Computed values

RPBE//rev-vdW-DF2 run on NH-covered Al/Ir-terminated IrAl(110), simulation cell of 1.02 nm² in the surface plane (remark: not checked against measurements; the surface itself rearranges) finished: ΔE_f per adsorbate at 9.8 nm^-2 vs. NH3(g) and H2(g), mean = 0.49 eV, ΔE_f per adsorbate at 11.7 nm^-2 vs. NH3(g) and H2(g), mean = 0.68 eV, ΔE_f per adsorbate at 12.7 nm^-2 vs. NH3(g) and H2(g), mean = 0.80 eV, ΔE_f per adsorbate at 13.7 nm^-2 vs. NH3(g) and H2(g), mean = 0.89 eV
optB88-vdW//rev-vdW-DF2 run on P adlayer on the Ir(111) surface, simulation cell of 1.03 nm² in the surface plane finished: ΔE_f per adsorbate at 1.0 nm^-2 vs. PH3(g) and H2(g), mean = -2.28 eV, ΔE_f per adsorbate at 3.9 nm^-2 vs. PH3(g) and H2(g), mean = -2.21 eV, ΔE_f per adsorbate at 5.8 nm^-2 vs. PH3(g) and H2(g), mean = -2.06 eV, ΔE_f per adsorbate at 7.8 nm^-2 vs. PH3(g) and H2(g), mean = -1.87 eV, ΔE_f per adsorbate at 9.7 nm^-2 vs. PH3(g) and H2(g), mean = -1.61 eV, ΔE_f per adsorbate at 11.6 nm^-2 vs. PH3(g) and H2(g), mean = -1.30 eV
optB88-vdW//rev-vdW-DF2 run on Ni/NiAl(110) adlayer system with atomic Ni on the mixed Al/Ni termination, simulation cell of 0.94 nm² in the surface plane (remark: not checked against measurements; lies above a mixture of thinner and denser layers in rev-vdW-DF2; the program warned about an electronic state) finished: adlayer formation energy per adsorbate at 10.7/nm², with bulk Ni as the reference state = 0.39 eV, adlayer formation energy per adsorbate at 14.9/nm², with bulk Ni as the reference state = 0.25 eV
optB88-vdW//rev-vdW-DF2 run on OH-covered Co/Si-terminated CoSi2(110), simulation cell of 1.21 nm² in the surface plane (remark: not checked against measurements; the surface itself rearranges) finished: ΔE_f per adsorbate at 9.9 nm^-2 vs. H2O(g) and H2(g), mean = -0.98 eV, ΔE_f per adsorbate at 11.5 nm^-2 vs. H2O(g) and H2(g), mean = -0.97 eV
rev-vdW-DF2 run on SiCl on Si-terminated t-WSi2(112), simulation cell of 1.24 nm² in the surface plane (remark: not checked against measurements) finished: average formation energy ΔE_form per adsorbed species at 0.8 adsorbates/nm², with gaseous SiH4, HCl and H2 as references = -1.12 eV, average formation energy ΔE_form per adsorbed species at 3.2 adsorbates/nm², with gaseous SiH4, HCl and H2 as references = -1.32 eV, average formation energy ΔE_form per adsorbed species at 8.0 adsorbates/nm², with gaseous SiH4, HCl and H2 as references = -1.24 eV
r2SCAN+rVV10//rev-vdW-DF2 run on BH overlayer on Pt(111), simulation cell of 1.29 nm² in the surface plane (remark: the surface itself rearranges; at best metastable in rev-vdW-DF2) finished: ΔE_f per adsorbate at 21.8 nm^-2 vs. BH3(g) and H2(g), mean = -1.30 eV, ΔE_f per adsorbate at 22.5 nm^-2 vs. BH3(g) and H2(g), mean = -1.26 eV
r2SCAN+rVV10//rev-vdW-DF2 run on an adlayer of Me-amd on Si-terminated NiSi2(111), 1.54 nm² cell, Me-amd: N,N'-dimethylacetamidinate (remark: not checked against measurements; at best metastable in rev-vdW-DF2; a forced packing, past saturation) finished: average formation energy ΔE_form per adsorbed species at 4.6 adsorbates/nm², with gaseous CH4, NH3 and H2 as references = 4.74 eV
r2SCAN+rVV10//rev-vdW-DF2 run on overlayer of CH on the Si-terminated hexagonal MoSi2(10-11) surface, simulation cell of 1.07 nm² in the surface plane (remark: not checked against measurements) finished: ΔE_f per adsorbate at 0.9 nm^-2 vs. CH4(g) and H2(g), mean = 0.98 eV, ΔE_f per adsorbate at 3.7 nm^-2 vs. CH4(g) and H2(g), mean = 1.06 eV, ΔE_f per adsorbate at 5.6 nm^-2 vs. CH4(g) and H2(g), mean = 1.18 eV
optB88-vdW//rev-vdW-DF2 run on adlayer of acac on Mo(111), 1.2 nm² cell, acac: acetylacetonate (remark: not checked against measurements; a forced packing, past saturation) finished: average formation energy ΔE_form per adsorbed species at 5.0 adsorbates/nm², with gaseous CH4, H2O and H2 as references = 4.05 eV
r2SCAN+rVV10//rev-vdW-DF2 run on SiH/NbSi2(10-12) adlayer system with Si termination, simulation cell of 1.53 nm² in the surface plane (remark: not checked against measurements; the surface itself rearranges) finished: ΔE_f per adsorbate at 11.7 nm^-2 vs. SiH4(g) and H2(g), mean = -0.31 eV, ΔE_f per adsorbate at 13.7 nm^-2 vs. SiH4(g) and H2(g), mean = -0.19 eV, ΔE_f per adsorbate at 14.3 nm^-2 vs. SiH4(g) and H2(g), mean = -0.13 eV
r2SCAN+rVV10//rev-vdW-DF2 run on TiN(100) slab with N/Ti termination and an adsorbed layer of N atoms, simulation cell of 1.07 nm² in the surface plane (remark: not checked against measurements; the surface itself rearranges) finished: mean reaction energy per adsorbate for forming the adlayer from N2(g), at 3.7 nm⁻² = 0.88 eV, mean reaction energy per adsorbate for forming the adlayer from N2(g), at 5.6 nm⁻² = 0.96 eV, mean reaction energy per adsorbate for forming the adlayer from N2(g), at 7.5 nm⁻² = 1.00 eV, mean reaction energy per adsorbate for forming the adlayer from N2(g), at 9.3 nm⁻² = 1.01 eV, mean reaction energy per adsorbate for forming the adlayer from N2(g), at 11.2 nm⁻² = 1.04 eV
rev-vdW-DF2 run on an adlayer of atomic F on N-terminated ε-TaN(10-11), 1.12 nm² cell (remark: not checked against measurements; the surface itself rearranges; at best metastable in rev-vdW-DF2; lies above a mixture of thinner and denser layers in rev-vdW-DF2) finished: mean reaction energy per adsorbate for forming the adlayer from F2(g), at 16.1 nm⁻² = -3.91 eV
RPBE//rev-vdW-DF2 run on CHC overlayer on Ru(10-15), simulation cell of 1.35 nm² in the surface plane finished: ΔE_f per adsorbate at 0.7 nm^-2 vs. CH4(g) and H2(g), mean = 2.06 eV, ΔE_f per adsorbate at 3.0 nm^-2 vs. CH4(g) and H2(g), mean = 2.25 eV, ΔE_f per adsorbate at 4.4 nm^-2 vs. CH4(g) and H2(g), mean = 2.41 eV, ΔE_f per adsorbate at 5.9 nm^-2 vs. CH4(g) and H2(g), mean = 2.55 eV, ΔE_f per adsorbate at 7.4 nm^-2 vs. CH4(g) and H2(g), mean = 2.69 eV, ΔE_f per adsorbate at 8.1 nm^-2 vs. CH4(g) and H2(g), mean = 2.84 eV
r2SCAN+rVV10//rev-vdW-DF2 run on Si-terminated Mo3Si(110) with an adlayer of C atoms, simulation cell of 1.35 nm² in the surface plane (remark: not checked against measurements; lies above a mixture of thinner and denser layers in rev-vdW-DF2) finished: ΔE_f per adsorbate at 3.0 nm^-2 vs. CH4(g) and H2(g), mean = 2.69 eV
r2SCAN+rVV10//rev-vdW-DF2 run on an adlayer of atomic F on Si-terminated C49-TiSi2(021) (axes a < c < b), 1.36 nm² cell (remark: not checked against measurements; the surface itself rearranges) finished: mean reaction energy per adsorbate for forming the adlayer from F2(g), at 9.6 nm⁻² = -4.25 eV, mean reaction energy per adsorbate for forming the adlayer from F2(g), at 11.1 nm⁻² = -4.27 eV
RPBE//rev-vdW-DF2 run on CH2CHCH2-covered Al/Co-terminated CoAl(110), simulation cell of 0.91 nm² in the surface plane (remark: not checked against measurements) finished: ΔE_f per adsorbate at 1.1 nm^-2 vs. CH4(g) and H2(g), mean = 3.09 eV, ΔE_f per adsorbate at 2.2 nm^-2 vs. CH4(g) and H2(g), mean = 3.15 eV, ΔE_f per adsorbate at 3.3 nm^-2 vs. CH4(g) and H2(g), mean = 3.28 eV, ΔE_f per adsorbate at 4.4 nm^-2 vs. CH4(g) and H2(g), mean = 3.36 eV, ΔE_f per adsorbate at 6.6 nm^-2 vs. CH4(g) and H2(g), mean = 4.28 eV